First-principles data

We ran the study of adsorption in the RPA (on RPBE's orbitals and structures) on the (001) surface of Li2MgPd2 (I4/mmm) (sites: 2) and found that its ΔE_RPA (top − best non-top site) for H adsorption is -0.23 eV and its RPA energy of atop CO relative to its most stable non-atop site is 0.12 eV.
We ran r2SCAN on monoclinic Ba8Ge19WSi12O72 (No. 6) and found that its density is 4.53 g/cm³, its energy relative to the most stable decomposition products is 38 meV per atom and its cohesive energy is 5.63 eV per atom.
We ran HSE06 on Al4B6O15 (R3) and found that its computed VBM–CBM gap is 7.76 eV.
We ran r2SCAN on tetragonal Ni5Cu12O (No. 115) and found that its ΔE_f is -0.02 eV per atom.